formula & system & theory & frequency of the lowest Γ-point optical mode (negative values denote imaginary frequencies) [cm^-1] \\
\hline
zinc-blende ZnTe & biaxially strained by -3% in the (110) plane & DFT (PBE) & 174.6 \\